CoSbOF3 in C2/m by r2SCAN+U => average volume per atom 15.1 Å^3/atom
BeCN2 in I-42d by r²SCAN => high-frequency dielectric constant ε_∞ (r2SCAN) 3.51
LuZnGa in P63mc by r²SCAN => E_f -0.62 eV/atom
Cs2 O12 Sr1 V4 in P4/mmm by GGA-PBE => ρ 3.41 g/cc, formation energy with respect to competing phases -16 meV atom⁻¹, cohesion energy 5.79 eV/atom
Zr5Sb3Se in P63/mcm by r²SCAN => ρ 7.71 g/cc, cohesion energy 5.25 eV/atom, N(E_F) 0.61 per eV per atom
B4 Eu1 Ni2 Ru2 in P4₂ by GGA-PBE => K_0 195 GPa
MnHPO₄·H₂O in Ama2 by r2SCAN+U+rVV10 => computed min. direct gap 4.01 eV
B1 Co3 O5 in P2/m by r2SCAN+U => magnetic moment per atom 0.00 μB/atom
Gd1 Mg1 Ni1 Sn1 in F4̄3m by GGA-PBE => maximum local moment m_max 6.96 μ_B, magnetisation μ_0M 0.00 T, unsigned degree of spin polarisation at E_F 0.0 %, magnetic energy difference ΔE = E_other − E_FM (lowest-energy other order) -10 meV per magnetic atom
Cl7 Cu1 Mo1 Sc1 in P1̄ by r2SCAN+rVV10 => average volume per atom 22.6 Å^3/atom
Bi2 Br6 Ca3 in R3̄m by HSE => computed band-gap energy 1.11 eV
Ni2BeSi in P21 by GGA-PBEsol => computed band-gap energy 0.00 eV